Simulation summary

Crystal & Space group & System & Method & Remark & Result & observed \\
\hline
InGaAlAs$_3$ & P3m1 & - & GGA-PBE & - & unit cell dimension a 4.167 Å; lattice parameter c 10.21 Å & - \\
C49 titanium disilicide & Cmcm & neutral titanium vacancy, Si-rich limit, 30-atom supercell & GGA-PBEsol & - & energy of formation 0.96 eV & - \\
Hf$_3$Sb & P6$_3$/mmc & - & GGA-PBE & - & cell volume per atom 21.6 Å^3/atom & - \\
ordered TiNiSi$_{0.25}$Ge$_{0.75}$ & P-43m & - & GGA-PBEsol & - & compression modulus 163 GPa & - \\
palladium monosilicide(0 0 1) surface & Pmmn & 20.0-Å-thick slab & GGA-PBEsol & - & surface formation energy 1.24 J m⁻² & - \\
CdZnIn4O8 & F-43m & N substituting for O (next to 1 Cd and 3 In), 12.5% N & B3LYP & - & calculated largest spacing between adjacent energy levels near the Fermi level 1.149 eV; calculated E$_{gap}$ (HOMO-LUMO) 0.000 eV; cell spin magnetic moment 1 μB; max. atomic spin moment m$_s$ 0.507 μB & - \\
alpha-titanium & P6$_3$/mmc & substitutional hafnium, 2.78% Hf doping & GGA-PBEsol & - & unit cell dimension a 2.903 Å; lattice parameter c 4.596 Å; average distance from the dopant site to its 12 nearest neighbors 2.911 Å; atomic volume change ΔΩ/Ω$_0$ 0.815 % & - \\
bcc molybdenum(1 1 0) surface & - & 6.7-Å-thick slab & optB86b-vdW & doubtful: it includes the strain energy of another functional's geometry & surface formation energy 3.30 J m⁻² & Mo (bcc, Im-3m): mean surface energy 2.2 J/m² \\
VAu$_4$(1 1 0) surface & I4/m & 13.6-Å-thick slab & DFT-LDA & - & density of states within about 0.2 eV of the Fermi energy 1.024 states/eV per atom; spin polarisation in the vicinity of the Fermi level 55.63 %; max. atomic spin moment m$_s$ 1.816 μB & - \\
GeSiO4 & P21 & - & GGA-PBE & - & heat of formation -2.12 eV atom⁻¹ & - \\
LiAg$_2$ & P-3m1 & - & PET-OMAD-S (machine-learned potential) & - & cell volume per atom 16.0 Å^3/atom & - \\
MoTe2 & - & sheet & GGA-PBEsol & - & IP 4.93 eV & - \\